Crystal; Symmetry; Theory; Result
Gd2Ir2O7; Fd-3m; r2SCAN; "L* 47; a* coordinate in CIELAB color space -3; CIELAB b* -9; C*ab 10"
CaPdAu; Imma; r2SCAN; "principal component of the electric field gradient at the calcium site 0.10 ×10²¹ V/m²; EFG asymmetry parameter η at the Ca site 0.41; modulus of the calcium nuclear quadrupole coupling e²Qq/h 0.099 MHz; highest NQR transition frequency for Ca 0.021 MHz; principal component of the electric field gradient at the palladium site -11.3 ×10²¹ V/m²; EFG asymmetry parameter η at the Pd site 0.09"
SrPd6Ga12; R-3m; r2SCAN; "modulus of the palladium nuclear quadrupole coupling e²Qq/h 15.2 MHz; highest NQR transition frequency for Pd 4.28 MHz"
Ba2Pd6InSi; R-3m; r2SCAN; "n(In 5p) per atom summed over filled states 2.4; centroid of the occupied In 5p PDOS (EF = 0) -2.35 eV; n(Si 3p) per atom summed over filled states 2.9; centroid of the occupied Si 3p PDOS (EF = 0) -3.51 eV"